Q: What does PBEsol give for As2 Bi1 Hg2 Sb1 [Pm] (superlattice with a 1 + 1 repeat)?
A: The mean bond length at the Sb site for 3-fold coordination is 2.728 Å and the mean bond length at the Bi site for 3-fold coordination is 2.818 Å.

Task: estimate the r2SCAN result for ordered Cs0.75Rb0.25SnSb [Cm].
Answer: mean bond length at the Sb site for 3-fold coordination 2.941 Å